Simulation summary

Within HSE06 hybrid DFT, F in an interstitial position (F$_\text{i}$) in Ta$_{3}$N$_{5}$ (Cmcm, #63) is found to have a distance from the F atom to its nearest neighbour, Ta (charge -1) of 2.15 Å.